| formula | space group | case | method | ΔE_sub [eV] |
|---|---|---|---|---|
| Hf6VAs2 | P31m | point defect Zr_Hf (12-fold site), 1 of 18 replaced | DFT-PBEsol | -0.05 |
| ZnInAsSe | R3m | point defect Cd_Zn, 1 of 7 replaced | DFT-PBEsol | 0.03 |